Calculated properties

an O vacancy near the interface of SiO2 on the polar faces of Al0.25Ga0.75N (depth 1.4 Å in a-SiO2 from interface 2 with the N face (000-1) of Al0.25Ga0.75N, site with 2 Si neighbours) was studied in HSE06 hybrid DFT (remark: one site in one model; this method missed its lab check), where its isotropic Si-29 hyperfine coupling of the atom with the most spin (charge state +1) equals -636.3 MHz.
a near-interface Si vacancy in a pseudomorphic Si0.5Ge0.5/Si(001) heterostructure (7.5 Å into Si from interface 1, 4-fold Si-coordinated site) was studied in HSE06 hybrid DFT (remark: one site in one model; this method missed its lab check), where its isotropic Si-29 hyperfine coupling of the atom with the most spin (charge state +1) equals -286.1 MHz.
a Si vacancy with added 2 H near the interface of Si3N4 on Si(001) (1.2 Å into the Si from interface 1) was studied in HSE06 hybrid DFT (remark: one site in one model; this method missed its lab check), where its isotropic Si-29 hyperfine coupling of the atom with the most spin (charge state -1) equals -351.7 MHz.
an O-vacancy–H complex near the SiO2/Si0.5Ge0.5(001) interface (Si0.5Ge0.5 strained to Si) (0.3 Å deep in Si0.5Ge0.5, measured from interface 1) was studied in HSE06 hybrid DFT (remark: one site in one model; this method missed its lab check), where its isotropic Si-29 hyperfine coupling of the atom with the most spin (charge state 0) equals -396.3 MHz.
an O vacancy near the interface of SiO2 on Si3N4 (model 2) (within a-SiO2, 2.2 Å beyond interface 1, first shell of 2 Si) was studied in HSE06 hybrid DFT (remark: one site in one model; this method missed its lab check), where its isotropic Si-29 hyperfine coupling of the atom with the most spin (charge state -1) equals -920.9 MHz.
a Si vacancy near the interface of Al2O3 on Si(001) (4.6 Å into the Si from interface 2, the lower (001) face of Si against Al2O3, at a site bonded to 4 Si) was studied in HSE06 hybrid DFT (remark: one site in one model; this method missed its lab check), where its isotropic Si-29 hyperfine coupling of the atom with the most spin (charge state +1) equals -278.1 MHz.
Within HSE06 hybrid DFT, a V_N–F complex near the Si3N4/polar Al0.25Ga0.75N interface (Al0.25Ga0.75N(0001) metal face/a-Si3N4 interface 1, 1.2 Å into the Si3N4) (remark: one site in one model; this method missed its lab check) is found to have an isotropic Si-29 hyperfine coupling of the atom with the most spin (charge state +1) of -613.9 MHz.
a near-interface Si vacancy bearing 4 H atoms in the Si4O5N2/Si(001) stack (z = 1.0 Å into Si, with z = 0 at interface 1) was studied in HSE06 hybrid DFT (remark: one site in one model; the defect moves or rebonds away from this site; this method missed its lab check), where its isotropic Si-29 hyperfine coupling of the atom with the most spin (charge state +1) equals -84.1 MHz.
Within HSE06 hybrid DFT, interstitial oxygen near the SiO2-on-Si0.75Ge0.25(001) interface, Si0.75Ge0.25 strained to Si (0.8 Å deep in Si0.75Ge0.25 from interface 2, bonded to 2 Si in the 0 charge state and to 2 Si in the -2 state) (remark: one site in one model; its rebonding leaves an atom further out short of a bond; this method missed its lab check) is found to have an isotropic Si-29 hyperfine coupling of the atom with the most spin (charge state -1) of -270.0 MHz.
Within HSE06 hybrid DFT, an O vacancy near the interface of HfO2/SiO2 on the Si(110) substrate (site bound to 2 Si in amorphous SiO2, 1.9 Å from interface 1, where SiO2 meets the upper (110) face of silicon) (remark: one site in one model; this method missed its lab check) is found to have an isotropic Si-29 hyperfine coupling of the atom with the most spin (charge state +1) of -978.5 MHz.
Within HSE06 hybrid DFT, an N vacancy complexed with added hydrogen near the interface of a Si2N2O film with its Si(001) substrate (z = 0.2 Å into Si, with z = 0 at interface 1) (remark: one site in one model; this method missed its lab check) is found to have an isotropic Si-29 hyperfine coupling of the atom with the most spin (charge state +1) of -282.9 MHz.
a normal Si–Si bond plus 2 extra Cl atoms near the interface of SiO2 with Si(001) (model 2) (z = 1.9 Å into Si, with z = 0 at interface 1) was studied in HSE06 hybrid DFT (remark: one site in one model; the defect moves or rebonds away from this site; its rebonding leaves an atom further out short of a bond; this method missed its lab check), where its isotropic Si-29 hyperfine coupling of the atom with the most spin (charge state +1) equals -148.7 MHz.
V_O + F near the interface of o-Hf0.5Zr0.5O2(100) on amorphous SiO2 (distance from interface 1 into the amorphous SiO2: 0.6 Å) was studied in HSE06 hybrid DFT (remark: one site in one model; this method missed its lab check), where its isotropic Si-29 hyperfine coupling of the atom with the most spin (charge state 0) equals -1266.5 MHz.